Simulation summary

[rev-vdW-DF2] the reaction CCHCHC* → CHCHC* + C* on Si-terminated hexagonal MoSi2(10-11): C-C distance in the transition state (breaking bond) = 2.10 Å, magnitude of the transition state's imaginary frequency (rigid slab) = 407 cm-1, net Bader charge on the adsorbate in the transition state = -3.98 e, zero-point correction to the forward barrier = -0.10 eV
[rev-vdW-DF2] ring-opening step cyclo[C(CHC)CH(O)CHCCH]* -> CHCCHCH(O)CCHC* on the Rh(100) surface: C-C distance in the transition state (breaking bond) = 1.93 Å, magnitude of the transition state's imaginary frequency (rigid slab) = 517 cm-1, net Bader charge on the adsorbate in the transition state = -1.15 e, zero-point correction to the forward barrier = -0.05 eV